First-principles data

NbMoN₂ (space group P3m1) by r²SCAN => volume 10.4 Å3/atom